* W<sub>2</sub>HfN<sub>2</sub> in Immm, orthorhombic: r2SCAN meta-GGA volume per atom 12.0 Å^3/atom
* MgCdZn2Se2S2 in C2: HSE06 hybrid DFT unit cell dimension a 12.88 angstrom, length of lattice vector b 5.709 angstrom, unit-cell parameter c 5.718 angstrom, density 4.313 g cm⁻³, average nearest-neighbor distance 2.430 angstrom, ∠(a, c) of the conventional cell 116.3 deg